DFT results

- CsMnF4 in P4/n, Cd substitutional on Mn (Cd_Mn), 1-in-4 replacement: TM (remark: doubtful: it includes the strain energy of another functional's geometry) ΔE_sub 1.9 eV